| crystal | space group | system | method | remark | result |
|---|---|---|---|---|---|
| Ti3Te5 | P-1, no. 2 | P-on-Te substitution (site 4 of 5), 1 in 20 | r²SCAN | - | density of states within about 0.4 eV of the Fermi level 0.643 states/eV per atom |
| Mn3Fe4 (101) | I4/mmm, no. 139 | 8.2 Å film | r²SCAN+rVV10 | doubtful: the cells may differ in a second way, such as a distortion that only some of them made, so their differences needn't come from the stated change | work function 3.87 eV |
| RuPt5Pd4 | P4/mmm | (110) surface, 7.7 Å film | HSE12s | - | work function 5.39 eV |
| YRhGa (010) | Pnma, no. 62 | 4.3 Å film | HSE06 | doubtful: it includes the strain energy of another functional's geometry | surface energy 1.42 J/m² |
| Sc5P4O | I4 | Ta substituting for Sc (13-fold site), 20% Ta | r²SCAN | - | lattice constant a 8.070 Å; lattice constant c 5.315 Å; mean distance from the doped site to its nearest neighbour 1.924 Å; change in volume per atom -1.444 % |
| HfTe | - | (11-20)-cut slab, about 7 Å thick, with S for the outermost Te | PBEsol | - | mean distance to the nearest neighbour 2.641 Å; height between the outermost atoms 4.999 Å; distance from a replaced site to the nearest atom of the rest of the film 2.531 Å |
| BaSrIn | - | (110)-cut slab, about 14 Å thick | HISS | - | work function 2.76 eV |
| 8H-ZnS | P63mc | Bi substituting for S (site 1 of 4), 1 in 32 | MS1 | doubtful: it includes the strain energy of another functional's geometry | substitution energy 3.62 eV |